formula; case; method; remark; energy barrier for permeation from the gas phase to the highest saddle point on the most favourable path through the glass, median across 5 simulation cells [eV]; median diffusion barrier over 5 cells (highest point on the lowest-barrier path through the glass, relative to the lowest-energy site) [eV]
SiO₂ (amorphous, low density); one Ne atom; PBE0-D3(BJ) on r2SCAN+rVV10 geometries; "not checked against measurements; the glass is a bond-switching model; in some cells the barrier is only a lower bound for its path, or a lower path may be missing, or the top is approximate, as no saddle converged"; -0.05; 0.02